First-principles data

otherwise H-covered Si(001)-2×1, gain peak (mostly the antisymmetric B-H stretch of BH2 bonded to two Si) in the infrared difference spectrum (after less before, reacting groups only, field normal to the surface, 20 cm-1 line width) of the step BH3(g) → BH2* + H* (at neighbouring atoms of two dimers in one row (bare Si and bare Si)), 2.4 nm² cell; r2SCAN+rVV10 (remark: not checked against measurements; the product may have lower forms); infrared intensity gained (per cell, as that of one line of the same height): 7.3 km/mol
amorphous SiO2 with 4.1 OH/nm², gain peak (mostly the O-H stretch of hydrogen-bonded OH bonded to Si; the lower in wavenumber of 2 such) in the infrared difference spectrum (after less before, reacting groups only, field normal to the surface, 20 cm-1 line width) of the step O-H* + SiMe3(NC4H8) → O-SiMe2(NC4H8)* + CH4, A_cell = 1.5 nm²; r2SCAN+rVV10 (remark: not checked against measurements; one small patch, and a learned potential made the glass; the product may have lower forms); infrared intensity gained (per cell, as that of one line of the same height): 220 km/mol